Simulation summary

Q: What does scalar-relativistic r2SCAN give for the isolated neutral Ir–Bi diatomic system (lowest electronic state identified)?
A: The energy of the next electron configuration found above the lowest at 2.4 Å separation is 0.04 eV.

Q: What does scalar-relativistic r2SCAN give for the isolated neutral As–Tl diatomic system (lowest electronic state identified)?
A: The energy of the next electron configuration found above the lowest at 0.35 Å separation is 0.10 eV, the energy of the next electron configuration found above the lowest at 0.45 Å separation is 0.66 eV, the energy of the next electron configuration found above the lowest at 0.5 Å separation is 0.31 eV, the energy of the next electron configuration found above the lowest at 0.6 Å separation is 0.63 eV, the energy of the next electron configuration found above the lowest at 1.8 Å separation is 0.80 eV and the energy of the next electron configuration found above the lowest at 2 Å separation is 0.05 eV.

Task: estimate the scalar-relativistic r2SCAN result for an isolated pair of neutral Co and Cs atoms (lowest electronic state found).
Answer: energy of the next electron configuration found above the lowest at 2 Å separation 0.98 eV, energy of the next electron configuration found above the lowest at 2.2 Å separation 0.58 eV and energy of the next electron configuration found above the lowest at 2.4 Å separation 0.25 eV

Q: What does scalar-relativistic r2SCAN give for an isolated pair of neutral Ru and Xe atoms (lowest electronic state found)?
A: The energy of the next electron configuration found above the lowest at 2.2 Å separation is 0.09 eV, the energy of the next electron configuration found above the lowest at 2.4 Å separation is 0.04 eV, the energy of the next electron configuration found above the lowest at 2.6 Å separation is 0.09 eV, the energy of the next electron configuration found above the lowest at 2.8 Å separation is 0.11 eV, the energy of the next electron configuration found above the lowest at 3 Å separation is 0.09 eV and the energy of the next electron configuration found above the lowest at 3.25 Å separation is 0.06 eV.

Task: estimate the scalar-relativistic r2SCAN result for an isolated pair of neutral Tc and I atoms (lowest electronic state found).
Answer: energy of the next electron configuration found above the lowest at 1.2 Å separation 0.84 eV, energy of the next electron configuration found above the lowest at 1.3 Å separation 0.17 eV, energy of the next electron configuration found above the lowest at 1.4 Å separation 0.43 eV, energy of the next electron configuration found above the lowest at 1.5 Å separation 0.03 eV, energy of the next electron configuration found above the lowest at 1.6 Å separation 0.01 eV and energy of the next electron configuration found above the lowest at 1.8 Å separation 0.42 eV

Task: estimate the scalar-relativistic r2SCAN result for the isolated neutral Xe–Re diatomic system (lowest electronic state identified).
Answer: energy of the next electron configuration found above the lowest at 2.6 Å separation 0.61 eV, energy of the next electron configuration found above the lowest at 2.8 Å separation 0.72 eV, energy of the next electron configuration found above the lowest at 3 Å separation 0.83 eV and energy of the next electron configuration found above the lowest at 3.25 Å separation 0.95 eV

Q: What does scalar-relativistic r2SCAN give for the isolated neutral Ca–I diatomic system (lowest electronic state identified)?
A: The energy of the next electron configuration found above the lowest at 1.4 Å separation is 0.41 eV and the energy of the next electron configuration found above the lowest at 1.5 Å separation is 0.53 eV.

Task: estimate the scalar-relativistic r2SCAN result for an isolated pair of neutral Mg and Mn atoms (lowest electronic state found).
Answer: energy of the next electron configuration found above the lowest at 0.9 Å separation 0.19 eV, energy of the next electron configuration found above the lowest at 1 Å separation 0.02 eV, energy of the next electron configuration found above the lowest at 1.1 Å separation 0.04 eV, energy of the next electron configuration found above the lowest at 1.2 Å separation 0.43 eV, energy of the next electron configuration found above the lowest at 1.3 Å separation 0.92 eV and energy of the next electron configuration found above the lowest at 1.4 Å separation 0.82 eV

Task: estimate the scalar-relativistic r2SCAN result for the isolated neutral Li–Nb diatomic system (lowest electronic state identified).
Answer: energy of the next electron configuration found above the lowest at 0.9 Å separation 0.77 eV, energy of the next electron configuration found above the lowest at 1 Å separation 0.52 eV, energy of the next electron configuration found above the lowest at 1.1 Å separation 0.29 eV, energy of the next electron configuration found above the lowest at 1.2 Å separation 0.10 eV, energy of the next electron configuration found above the lowest at 1.3 Å separation 0.06 eV and energy of the next electron configuration found above the lowest at 1.4 Å separation 0.06 eV

Task: estimate the scalar-relativistic r2SCAN result for the isolated neutral Ca–Y diatomic system (lowest electronic state identified).
Answer: energy of the next electron configuration found above the lowest at 0.7 Å separation 0.14 eV, energy of the next electron configuration found above the lowest at 0.8 Å separation 0.24 eV, energy of the next electron configuration found above the lowest at 0.9 Å separation 0.61 eV, energy of the next electron configuration found above the lowest at 1 Å separation 0.46 eV, energy of the next electron configuration found above the lowest at 1.1 Å separation 0.74 eV and energy of the next electron configuration found above the lowest at 1.2 Å separation 0.13 eV

Q: What does scalar-relativistic r2SCAN give for the isolated neutral Rh–Au diatomic system (lowest electronic state identified)?
A: The energy of the next electron configuration found above the lowest at 0.9 Å separation is 0.37 eV, the energy of the next electron configuration found above the lowest at 1 Å separation is 0.02 eV, the energy of the next electron configuration found above the lowest at 1.1 Å separation is 0.30 eV, the energy of the next electron configuration found above the lowest at 1.2 Å separation is 0.44 eV, the energy of the next electron configuration found above the lowest at 1.3 Å separation is 0.12 eV and the energy of the next electron configuration found above the lowest at 1.4 Å separation is 0.23 eV.

Q: What does scalar-relativistic r2SCAN give for the isolated neutral Be–La diatomic system (lowest electronic state identified)?
A: The energy of the next electron configuration found above the lowest at 0.4 Å separation is 0.52 eV, the energy of the next electron configuration found above the lowest at 0.45 Å separation is 0.34 eV, the energy of the next electron configuration found above the lowest at 0.5 Å separation is 0.03 eV, the energy of the next electron configuration found above the lowest at 0.6 Å separation is 0.67 eV, the energy of the next electron configuration found above the lowest at 0.9 Å separation is 0.95 eV and the energy of the next electron configuration found above the lowest at 1 Å separation is 0.67 eV.